Calculated properties

r2SCAN run on KNa2P3O9 (P-1) finished: potassium 3p occupation number per atom = 6.0, DOS-weighted average of E − E_VBM over occupied K 3p states = -10.79 eV, phosphorus 3p occupation number per atom = 1.2, DOS-weighted average of E − E_VBM over occupied P 3p states = -5.25 eV, oxygen 2p occupation number per atom = 5.0, DOS-weighted average of E − E_VBM over occupied O 2p states = -2.53 eV